Computed values

compound & space group & functional & remark & result \\
\hline
AuO$_{2}$Y & R$\bar{3}$m, rhombohedral & WC & - & hole effective mass (harmonic mean over directions) 0.535 m0 \\
Pb4Ta2O9 & P63/m & SG4 & doubtful & hole effective mass (harmonic mean over directions) 1.586 m0 \\
F$_{6}$TiZn & Fm$\bar{3}$m, cubic & PBEsol & doubtful & hole effective mass (harmonic mean over directions) 1.192 m0 \\
AsCl$_{3}$F$_{2}$Fr$_{2}$O & Cm, monoclinic & PBEsol & doubtful & hole effective mass (harmonic mean over directions) 4.947 m0 \\
Ag2Hg2P2Se7S & P1 & r2SCAN & - & hole effective mass (harmonic mean over directions) 0.699 m0; maximum zone-centre phonon frequency ω$_{max}$ of the modelled cell 488.3 cm-1; mixing energy relative to AgHgPS$_{4}$ and AgHgPSe$_{4}$ in the Pc structure 2.029 meV/atom \\
CsO$_{3}$RbSn$_{2}$ & C2, monoclinic & TM & - & hole effective mass (harmonic mean over directions) 0.316 m0 \\
ordered Rb$_{1.5}$K$_{0.5}$Po & P$\bar{4}$m2, tetragonal & r2SCAN+D3(BJ)-ATM & doubtful & hole effective mass (harmonic mean over directions) 2.315 m0 \\
Ag$_{3}$HfNaSe$_{4}$ & P$\bar{4}$3m, cubic & SCAN & - & hole effective mass (harmonic mean over directions) 0.632 m0 \\